Simulation summary

SnGeSe2 in Pmc2_1, orthorhombic, under uniaxial strain of -3% in the [100] direction | rVV10 (remark: without LO-TO splitting) | top zone-centre optical mode: 205 1/cm
rock-salt HfC | PBEsol (remark: without LO-TO splitting) | top zone-centre optical mode: 452 1/cm